First-principles data

When amorphous gallium-germanium-selenium (30 at.% Ga, 20 at.% Ge and 50 at.% Se) is calculated with r2SCAN with HSE06's shift (remark: a learned potential made the glass), the n(1550 nm) is 3.148.
When amorphous B0.4Zr0.33Cu0.2Mo0.07 is calculated with r²SCAN (remark: a learned potential made the glass), the mass density is 6.674 g/cm³, the average coordination number is 10.8, the average bond distance is 2.611 angstrom and the formation energy per atom is -0.296 eV/atom.
We ran r2SCAN+rVV10 on amorphous BNH (atomic ratio B:N:H = 48:44:8, 2.924 g/cm3) (remark: a learned potential made the glass) and found that its modulus of elasticity in tension is 461 GPa, its average coordination number is 3.69, its average bond distance is 1.544 angstrom, its formation energy per atom is -0.791 eV/atom and its pressure (−Tr(σ)/3) is 9.3 GPa.
When amorphous silicon aluminum oxynitride (Si0.8Al0.2O0.853N0.698) is calculated with r²SCAN (remark: a learned potential made the glass), the static relative permittivity is 6.74.
We ran HSE06 on amorphous Mg65Si35 oxynitride with 40% N (remark: a learned potential made the glass) and found that its calculated bandgap with tail states is 3.56 eV.
When amorphous La0.9Nb0.1Ox is calculated with r²SCAN (remark: a learned potential made the glass), the static relative permittivity is 27.1.
When amorphous silicon magnesium oxynitride (Si0.79Mg0.21O0.84N0.633) is calculated with r2SCAN with HSE06's shift (remark: a learned potential made the glass), the calculated Tauc gap is 5.15 eV and the n(633 nm) is 1.777.
When amorphous zinc gallium indium oxide (Ga/(Zn+Ga+In) = 0.2, In/(Zn+Ga+In) = 0.1) is calculated with r2SCAN+rVV10 (remark: a learned potential made the glass), the mass density is 5.578 g/cm³, the modulus of elasticity in tension is 92.4 GPa, the average coordination number of the cations is 4.32, the average bond distance is 1.984 angstrom and the formation energy per atom is -1.67 eV/atom.
When amorphous La0.44Ca0.3Ti0.26 is calculated with r²SCAN (remark: a learned potential made the glass), the mass density is 4.217 g/cm³, the average coordination number is 12.0, the average bond distance is 3.591 angstrom and the formation energy per atom is 0.211 eV/atom.
We ran r2SCAN with HSE06's shift on amorphous H50C25Si15O10 at 1.944 g/cm³ (remark: a learned potential made the glass; this method failed a lab check: refractive index) and found that its n(633 nm) is 1.825.
When amorphous Se0.55Ge0.36In0.09 is calculated with r2SCAN with HSE06's shift (remark: a learned potential made the glass), the n(1550 nm) is 3.387.
When amorphous Si68Y20Al12 oxynitride with 60% N is calculated with r2SCAN+rVV10 (remark: a learned potential made the glass), the mass density is 3.440 g/cm³, the modulus of elasticity in tension is 160 GPa, the average coordination number of the cations is 4.48, the average bond distance is 1.917 angstrom and the formation energy per atom is -2.00 eV/atom.